Calculated properties

| Compound | Case | Functional | Remark | XPS chemical shift of Ta 4f7/2 from the substrate component [eV] |
|---|---|---|---|---|
| structurally distorted (100)-oriented cubic TaN with a bare surface | surface Ta atom (bonded to 5 N, and to F of the adsorbate; 0.5 Å below the adsorbate-free surface's top heavy atom; one of 2 alike) beside reacted CF4 (split into CF2 (on Ta) and 2 × F (on Ta)), θ = 0.65 nm⁻² | PBEsol ΔSCF on r2SCAN+rVV10 geometries | its lab check passed, but had no case like this; the thin slab distorts; the surface is metastable, as it has a lower form; the slab is probably too thin, so it may be 0.4 eV off; other products may be lower | 0.23 |